Simulation summary

* CuV$_2$Te$_4$ (space group #227): r²SCAN+rVV10 average Bader volume per Cu atom 16.3 Å³, average Bader volume per V atom 12.0 Å³, average Bader volume per Te atom 33.5 Å³
* FrNiVF$_6$ (space group #74): r²SCAN+U average Bader volume per Fr atom 40.5 Å³, average Bader volume per Ni atom 8.7 Å³, average Bader volume per V atom 7.7 Å³, average Bader volume per F atom 14.1 Å³
* CaFeN$_3$ (space group #51): DFT (r2SCAN) average Bader volume per Ca atom 12.7 Å³, average Bader volume per Fe atom 13.4 Å³, average Bader volume per N atom 14.3 Å³
* ZrRh$_2$ (space group #62): DFT (r2SCAN) average Bader volume per Zr atom 12.2 Å³, average Bader volume per Rh atom 18.0 Å³
* K$_3$ScCl$_6$ (space group #148): r²SCAN+rVV10 average Bader volume per K atom 21.5 Å³, average Bader volume per Sc atom 9.6 Å³, average Bader volume per Cl atom 35.4 Å³
* YSc2GaC (space group P4/mmm): DFT (r2SCAN) average Bader volume per Y atom 15.8 Å³, average Bader volume per Sc atom 12.5 Å³, average Bader volume per Ga atom 38.6 Å³, average Bader volume per C atom 18.2 Å³
* DyRh2Zn20 (space group Fd-3m): DFT (r2SCAN) average Bader volume per Dy atom 16.3 Å³, average Bader volume per Rh atom 17.2 Å³, average Bader volume per Zn atom 14.7 Å³
* Ca$_3$Mg$_4$Cu$_2$ (space group #12): DFT (r2SCAN) average Bader volume per Ca atom 17.5 Å³, average Bader volume per Mg atom 23.8 Å³, average Bader volume per Cu atom 41.9 Å³
* TlGaCr$_2$O$_8$ (space group #164): DFT (r2SCAN) average Bader volume per Tl atom 27.2 Å³, average Bader volume per Ga atom 6.7 Å³, average Bader volume per Cr atom 7.3 Å³, average Bader volume per O atom 16.3 Å³
* Rb$_2$MnZr$_3$S$_8$ (space group #160): r²SCAN+rVV10 average Bader volume per Rb atom 29.4 Å³, average Bader volume per Mn atom 11.5 Å³, average Bader volume per Zr atom 12.3 Å³, average Bader volume per S atom 31.1 Å³
* RaPtCl$_5$ (space group #15): r²SCAN+rVV10 average Bader volume per Ra atom 30.6 Å³, average Bader volume per Pt atom 15.9 Å³, average Bader volume per Cl atom 26.6 Å³
* OsBr$_6$F$_2$ (space group #14): r²SCAN+rVV10 average Bader volume per Os atom 14.2 Å³, average Bader volume per Br atom 31.8 Å³, average Bader volume per F atom 16.0 Å³
* Y$_2$FeNiSi$_4$ (space group #38): DFT (r2SCAN) average Bader volume per Y atom 14.8 Å³, average Bader volume per Fe atom 14.7 Å³, average Bader volume per Ni atom 15.1 Å³, average Bader volume per Si atom 18.0 Å³
* Zr5Ga2Sb2 (space group Cmce): DFT (r2SCAN) average Bader volume per Zr atom 16.7 Å³, average Bader volume per Ga atom 23.0 Å³, average Bader volume per Sb atom 32.6 Å³
* C$_{26}$H$_{36}$NiO$_4$P$_2$ (space group #2): r²SCAN+rVV10 average Bader volume per Ni atom 9.3 Å³, average Bader volume per H atom 6.9 Å³, average Bader volume per C atom 11.0 Å³, average Bader volume per P atom 11.3 Å³, average Bader volume per O atom 14.9 Å³
* Ta$_5$Ru (space group #123): DFT (r2SCAN) average Bader volume per Ta atom 16.8 Å³, average Bader volume per Ru atom 19.1 Å³
* NiCu$_2$ (space group #12): DFT (r2SCAN) average Bader volume per Ni atom 11.2 Å³, average Bader volume per Cu atom 11.0 Å³
* Co(OH)$_2$ (space group #12): r²SCAN+U+rVV10 average Bader volume per Co atom 9.4 Å³, average Bader volume per O atom 13.1 Å³, average Bader volume per H atom 1.9 Å³
* VMnRu$_2$ (space group #225): DFT (r2SCAN) average Bader volume per V atom 9.3 Å³, average Bader volume per Mn atom 10.1 Å³, average Bader volume per Ru atom 17.2 Å³
* AgHg2InS4 (space group Cm): r²SCAN+rVV10 average Bader volume per Ag atom 22.4 Å³, average Bader volume per Hg atom 24.9 Å³, average Bader volume per In atom 19.4 Å³, average Bader volume per S atom 26.9 Å³
* CaNiGeSi$_2$ (space group #107): DFT (r2SCAN) average Bader volume per Ca atom 12.9 Å³, average Bader volume per Ni atom 15.8 Å³, average Bader volume per Ge atom 20.7 Å³, average Bader volume per Si atom 16.7 Å³
* SrZnF6 (space group P-1): DFT (r2SCAN) average Bader volume per Sr atom 16.4 Å³, average Bader volume per Zn atom 8.3 Å³, average Bader volume per F atom 13.3 Å³
* YCu$_{11}$Al (space group #12): DFT (r2SCAN) average Bader volume per Y atom 14.6 Å³, average Bader volume per Cu atom 13.6 Å³, average Bader volume per Al atom 7.0 Å³
* ZrMn (space group #227): DFT (r2SCAN) average Bader volume per Zr atom 19.3 Å³, average Bader volume per Mn atom 17.8 Å³